First-principles data

Q: What does r²SCAN give for neutral Ge_Sb in Sr5Ge2Sb (Fmmm, No. 69) (32-site supercell)?
A: The density of states within about 0.4 eV of the Fermi level is 0.287 states/eV per atom.

Task: estimate the rev-vdW-DF2 result for Nb3Sc2Ge3 (Amm2, No. 38).
Answer: density of states within about 0.4 eV of the Fermi level 0.545 states/eV per atom

Q: What does r²SCAN give for W_Si (site 2 of 2) in palladium silicide (P31m, No. 157) (1/9 substitution)?
A: The density of states within about 0.4 eV of the Fermi level is 0.230 states/eV per atom.

Task: estimate the r2SCAN+SOC result for La6AsP2Te3 (P-1).
Answer: density of states within about 0.4 eV of the Fermi level 0.409 states/eV per atom

Q: What does SOGGA give for Al2ZnCu2 (P2/c, No. 13)?
A: The density of states within about 0.4 eV of the Fermi level is 0.234 states/eV per atom.

Q: What does OFR2 give for neutral B_i in PdCo3 (P4/mmm, No. 123) (32-site supercell)?
A: The density of states within about 0.4 eV of the Fermi level is 1.050 states/eV per atom, the spin polarisation near the Fermi level is -68.16 % and the largest spin moment on one atom is 1.860 μB.

Task: estimate the SOGGA result for In_Au in Au2Sr3 (R-3, No. 148) (1/12 substitution).
Answer: density of states within about 0.4 eV of the Fermi level 0.719 states/eV per atom

Q: What does vdW-DF-cx give for pyrite-type ruthenium oxide?
A: The density of states within about 0.4 eV of the Fermi level is 0.549 states/eV per atom.

Task: estimate the SOGGA result for AlZnAu2La (F222, No. 22).
Answer: density of states within about 0.4 eV of the Fermi level 0.618 states/eV per atom

Task: estimate the r²SCAN result for Ta_Nb (next to 3 Nb, 1 Ru and 12 V) in RuV8Nb3 (R3m, No. 160) (Ta doping level: 16.7%).
Answer: density of states within about 0.4 eV of the Fermi level 0.780 states/eV per atom

Task: estimate the optB88-vdW result for neutral Vac_V (site 1 of 5) in FeV11 (C2/m, No. 12) (24-site supercell).
Answer: density of states within about 0.4 eV of the Fermi level 1.364 states/eV per atom

Task: estimate the N12 result for a neutral Zr vacancy (site 1 of 2) in Hf4Zr3N7 (C2/m) (42-atom cell).
Answer: density of states within about 0.4 eV of the Fermi level 0.295 states/eV per atom

Task: estimate the PBEsol result for As_Si in CoZrSiGe (R3m, No. 160) (As doping level: 25%).
Answer: density of states within about 0.4 eV of the Fermi level 0.526 states/eV per atom

Task: estimate the r²SCAN result for Zn2Zr4ON (Amm2, No. 38).
Answer: density of states within about 0.4 eV of the Fermi level 0.471 states/eV per atom, shear modulus (Hill average) 84.89 GPa, Young's modulus (Hill average) 214.2 GPa, energy of mixing from Zr2ZnO and Zr2ZnN in the Cmcm structure 0.803 meV/atom, Poisson's ratio (Hill average) 0.262 and longitudinal speed of sound in a polycrystal 6.111 km/s

Task: estimate the HSE06 result for InCu6O8 (Fm-3m, No. 225).
Answer: density of states within about 0.4 eV of the Fermi level 0.334 states/eV per atom, shear modulus (Hill average) 41.23 GPa, Young's modulus (Hill average) 113.1 GPa, elastic constant C11 204.9 GPa, elastic constant C12 118.8 GPa and elastic constant C44 40.04 GPa

Task: estimate the MS-B86bl result for neutral V_Pd (site 1 of 3) in Ni2PdSe2 (C2/m, No. 12) (40-site supercell).
Answer: density of states within about 0.4 eV of the Fermi level 0.746 states/eV per atom

Q: What does HSE06 give for VWO4 (I4_1md, No. 109)?
A: The density of states within about 0.4 eV of the Fermi level is 0.276 states/eV per atom.

Q: What does mBEEF give for Al3Ga2NiSc3 (P31m, No. 157)?
A: The density of states within about 0.4 eV of the Fermi level is 0.310 states/eV per atom.

Q: What does PBEsol give for neutral Sn_As (site 1 of 2) in Sn4As3S (Cmmm, No. 65) (32-site supercell)?
A: The density of states within about 0.4 eV of the Fermi level is 0.424 states/eV per atom.

Task: estimate the r²SCAN result for In2Ag4Cu2Au (Cm, No. 8).
Answer: density of states within about 0.4 eV of the Fermi level 0.276 states/eV per atom, shear modulus (Hill average) 18.86 GPa, Young's modulus (Hill average) 53.41 GPa, energy of mixing from AuAg6In2 and AuCu6In2 in the C2/m structure 43.03 meV/atom, Poisson's ratio (Hill average) 0.416 and longitudinal speed of sound in a polycrystal 3.501 km/s

Task: estimate the PBEsol result for neutral V_Au in Zn2AuMn (I-4m2, No. 119) (32-site supercell).
Answer: density of states within about 0.4 eV of the Fermi level 0.428 states/eV per atom, spin polarisation near the Fermi level -26.01 %, net spin moment of the cell 29.01 μB and largest spin moment on one atom 3.612 μB

Q: What does LDA give for Au substituting for Ir (next to 4 In and 8 Ir) in Ir6InAl (P4/mmm) (1 in 24)?
A: The density of states within about 0.4 eV of the Fermi level is 0.978 states/eV per atom.

Q: What does SOGGA give for Tl4Pd8Pt3Ni (I4/mmm, No. 139)?
A: The density of states within about 0.4 eV of the Fermi level is 0.918 states/eV per atom, the spin polarisation near the Fermi level is -5.70 %, the largest spin moment on one atom is 0.211 μB and the energy of mixing from PtPd2Tl and NiPd2Tl in the P4/mmm structure is 4.04 meV/atom.

Q: What does HSE06 give for RuBC (Amm2, No. 38)?
A: The density of states within about 0.4 eV of the Fermi level is 0.482 states/eV per atom, the shear modulus (Hill average) is 170.1 GPa, the Young's modulus (Hill average) is 432.8 GPa, the Poisson's ratio (Hill average) is 0.272, the longitudinal speed of sound in a polycrystal is 8.382 km/s and the transverse speed of sound in a polycrystal is 4.689 km/s.